Ca2RhF8(001) [No. 12], film 12.7 angstroms in thickness by vdW-DF2 -> work function 6.43 eV
Y4Sc3(101) [No. 139], film 10.2 angstroms in thickness by vdW-DF -> work function 2.37 eV
Ba3Pd2Cu2(010) [No. 12], film 8.7 angstroms in thickness by HSE -> work function 2.42 eV
RuRh4Al5 [P4/mmm], (110) surface, 4.2 Å film by HSE12 -> work function 4.75 eV